formula  system  theory  remark  result
Cu diffusion along the Σ13 (510)[001] symmetric tilt grain boundary in fcc Al  -  PBEsol  the same calculation in r2SCAN missed its lab check  relative energy of substitutional Cu, referenced to the most stable Cu state there 0.00 eV; ΔE(Cu_Al–V_Al) vs. the lowest-energy Cu configuration there 0.22 eV; ΔE_int for Cu (interstitial or interstitialcy, relative to the most stable Cu state there) 0.10 eV
Cu diffusion along the coincidence interface of Ru(0001) with N-terminated WC-type TaN(0001)  near-coincidence 16:13 cell, rotated through 13.9°, TaN layer under 2.2% and 2.2% in-plane strain  RPBE  the same calculation in r2SCAN missed its lab check; an idealized interface  relative energy of substitutional Cu, referenced to the most stable Cu state there 0.00 eV
Cu diffusion along the coincidence interface of Ru(0001) with Al-terminated α-Al2O3(0001)  near-coincidence 3:1 cell, rotated through 30°, Al2O3 layer under -1.6% and -1.6% in-plane strain  PBEsol  the same calculation in r2SCAN missed its lab check; an idealized interface; the cell's two interfaces act on each other across the thin layer  relative energy of substitutional Cu, referenced to the most stable Cu state there 0.00 eV; ΔE(Cu_Ru–V_Ru) vs. the lowest-energy Cu configuration there 1.20 eV; ΔE_int for Cu (interstitial or interstitialcy, relative to the most stable Cu state there) 2.71 eV
Cu transport along the Σ11 (113)/[1-10] symmetric tilt grain boundary in face-centred cubic Rh  -  r2SCAN  this method missed its lab check  relative energy of substitutional Cu, referenced to the most stable Cu state there 0.00 eV; ΔE(Cu_Rh–V_Rh) vs. the lowest-energy Cu configuration there 1.53 eV; ΔE_int for Cu (interstitial or interstitialcy, relative to the most stable Cu state there) 2.64 eV